DFT results

At the PET-OMat-S (machine-learned potential) level, ordered Ta0.5Nb0.5C (#166) (under an applied pressure of 1.5 GPa) shows a lowest Γ-point phonon frequency excluding acoustic modes (imaginary reported as negative) of 95.50 cm-1. According to PET-OMat-S (machine-learned potential), CuMgO2 (#31) has a lowest Γ-point phonon frequency excluding acoustic modes (imaginary reported as negative) of 87.23 cm-1. According to PBE, layered hexagonal AlN (#194) (uniaxially strained by -2.4% along [0001]) has a lowest Γ-point phonon frequency excluding acoustic modes (imaginary reported as negative) of 335.2 cm-1, an average high-frequency dielectric constant of 4.631, a directionally averaged long-wavelength refractive index of 2.152 and a double refraction (n_e − n_o) of 0.079. Experiment gives unstrained AlN (P63mc) an electronic permittivity of 4.6. Experiment gives unstrained AlN (wurtzite, P63mc) a refractive index of 2.25 (at 400 nm). According to PBEsol, AlInNSb (#156) has a lowest Γ-point phonon frequency excluding acoustic modes (imaginary reported as negative) of 60.58 cm-1. At the PBE+D3(BJ) level, gamma-In2S3 shows a lowest Γ-point phonon frequency excluding acoustic modes (imaginary reported as negative) of -90.33 cm-1. According to MACE-MPA-0 (machine-learned potential), hexagonal Rb3Sb has a lowest Γ-point phonon frequency excluding acoustic modes (imaginary reported as negative) of 27.58 cm-1. At the MACE-MPA-0 (machine-learned potential) level, CoPtMo2 (#156) shows a lowest Γ-point phonon frequency excluding acoustic modes (imaginary reported as negative) of 38.07 cm-1. At the SevenNet-0+D3(BJ) (machine-learned potential) level, ZnCd2O3 (#44) shows a lowest Γ-point phonon frequency excluding acoustic modes (imaginary reported as negative) of 62.05 cm-1. According to LDA, zinc-blende HgSe (#216) (+1.2% (001) biaxial strain) has a lowest Γ-point phonon frequency excluding acoustic modes (imaginary reported as negative) of 132.0 cm-1. At the GFN1-xTB (tight binding) level, a nanosheet of C (uniaxially strained in-plane by +1%, normal to a shortest lattice vector) shows a lowest Γ-point phonon frequency excluding acoustic modes (imaginary reported as negative) of 771.2 cm-1. At the MACE-MPA-0 (machine-learned potential) level, SnCdFe4Mn2 (#166) shows a lowest Γ-point phonon frequency excluding acoustic modes (imaginary reported as negative) of 73.05 cm-1. At the PBE level, L12 Rh3Ta shows a lowest Γ-point phonon frequency excluding acoustic modes (imaginary reported as negative) of 121.3 cm-1. According to MACE-MPA-0 (machine-learned potential), WO3 (#63) has a lowest Γ-point phonon frequency excluding acoustic modes (imaginary reported as negative) of -47.42 cm-1. At the PBEsol level, zinc-blende Si0.5Ge0.5 (-1.5% (001) biaxial strain) shows a lowest Γ-point phonon frequency excluding acoustic modes (imaginary reported as negative) of 412.6 cm-1. According to PBEsol, BiTlCa (#216) has a lowest Γ-point phonon frequency excluding acoustic modes (imaginary reported as negative) of 82.03 cm-1. According to vdW-DF-cx, NiRuSi2 (#4) has a lowest Γ-point phonon frequency excluding acoustic modes (imaginary reported as negative) of 142.2 cm-1. According to r²SCAN+rVV10, HfTe2 (#164) (uniaxially strained by -1.5% along [1-100]) has a lowest Γ-point phonon frequency excluding acoustic modes (imaginary reported as negative) of 94.60 cm-1. According to PBE, ordered Mg0.5Zn0.5O (#166) (+2% (0001) biaxial strain) has a lowest Γ-point phonon frequency excluding acoustic modes (imaginary reported as negative) of 141.5 cm-1, an average high-frequency dielectric constant of 4.158, a directionally averaged long-wavelength refractive index of 2.039 and a double refraction (n_e − n_o) of -0.032. At the PBE level, Rh2MnGe (#225) (same cell size and shape as MnCo2Ge) shows a lowest Γ-point phonon frequency excluding acoustic modes (imaginary reported as negative) of 219.6 cm-1. At the PBEsol level, B2 ZnAu (-2% (001) biaxial strain) shows a lowest Γ-point phonon frequency excluding acoustic modes (imaginary reported as negative) of 140.1 cm-1. At the r2SCAN level, Ru2NbTi (#123) shows a lowest Γ-point phonon frequency excluding acoustic modes (imaginary reported as negative) of 142.7 cm-1. At the PBE+D3(BJ) level, MoTaS4 (#187) (+0.5% (0001) biaxial strain) shows a lowest Γ-point phonon frequency excluding acoustic modes (imaginary reported as negative) of 26.80 cm-1. At the PET-OMat-S+D3(BJ) (machine-learned potential) level, ordered AlSe0.625S0.375 (#8) shows a lowest Γ-point phonon frequency excluding acoustic modes (imaginary reported as negative) of 22.60 cm-1. At the PBE+D3(BJ) level, theta-Ga2Cu (+4.5% (001) biaxial strain) shows a lowest Γ-point phonon frequency excluding acoustic modes (imaginary reported as negative) of 68.55 cm-1.